Computed values

DD-PBE0 on HSE06 geometries predicts that a vacancy of Zr in monoclinic ZrO2 (P21/c) (charge -1, spin 1/2, about C1 symmetry, nucleus: Zr with 7 O at 2.03 to 2.29 Å, 3.13 Å from the atom with the most spin) (remark: the state is in doubt; the isotropic part is numerically unsure by about 3 MHz; the isotropic part lacks core polarization) has a ⁹¹Zr isotropic hyperfine coupling constant of 3.30 MHz.